{"formula": "AgPdZr", "sg": "P6_3/mmc", "case": "(10-10) surface plane, film thickness 12.3 Å", "xc": "r2SCAN", "workfunction [eV]": 3.32}
{"formula": "Ru2Si2U", "sg": "I4/mmm", "case": "(100) surface plane, film thickness 8.2 Å", "xc": "LDA", "remark": "not the ground state", "workfunction [eV]": 4.60}
{"formula": "As2Ti6Zn", "sg": "P-62m", "case": "(10-10) surface plane, film thickness 17.8 Å", "xc": "r2SCAN", "workfunction [eV]": 3.82}
{"formula": "Co3NiPt4", "sg": "I4/mmm", "case": "(100) surface plane, film thickness 3.8 Å", "xc": "HISS", "workfunction [eV]": 5.07}
{"formula": "Cu2In2Sb", "sg": "C2/m", "case": "(010) surface plane, film thickness 11.5 Å", "xc": "BEEF-vdW", "workfunction [eV]": 4.53}
{"formula": "Sn4Zn", "sg": "Ccce", "case": "(010) surface plane, film thickness 11.8 Å", "xc": "PBEsol", "workfunction [eV]": 3.90}
{"formula": "ordered Hf1.5Zr0.5CN", "sg": "C2/m", "case": "(010) surface plane, film thickness 8.1 Å", "xc": "r2SCAN", "workfunction [eV]": 3.06}
{"formula": "AuCa5Pd4", "sg": "P4/mmm", "case": "(110) surface plane, film thickness 9.9 Å", "xc": "PBEsol", "workfunction [eV]": 3.02}